Simulation summary

## In2PdBa in Cmcm, no. 63
r2SCAN meta-GGA results
intraband plasma frequency: 3.80 eV
root-mean-square Fermi velocity: 5.92 ×10⁵ m/s
ρ·λ: 21.2 ×10⁻¹⁶ Ω m²
smallest intraband plasma frequency: 3.68 eV
plasma frequency along the direction where it is highest: 3.89 eV
best-axis ρλ: 20.6 ×10⁻¹⁶ Ω m²

## Pt6RhTa2 in C2/m, no. 12
r2SCAN meta-GGA results
intraband plasma frequency: 3.25 eV
root-mean-square Fermi velocity: 3.66 ×10⁵ m/s
ρ·λ: 18.4 ×10⁻¹⁶ Ω m²
smallest intraband plasma frequency: 2.89 eV
plasma frequency along the direction where it is highest: 3.58 eV
best-axis ρλ: 16.6 ×10⁻¹⁶ Ω m²